Calculated properties

m-HfO2, technetium-on-hafnium substitution, charge -2, spin 1/2, about C1 symmetry, nucleus: Tc with 6 O at 2.07 to 2.33 Å, part of the defect and with the most spin / PBEsol on HSE06 geometries (remark: not checked against measurements; the sign means little, as η is near 1) / quadrupole coupling eQVzz/h of ⁹⁹Tc: 24.0 MHz